Simulation summary

[PBE+SOC] HfNb2Zr3Zn6 (Cmm2): density of states within about 0.4 eV of the Fermi level = 0.711 states/eV per atom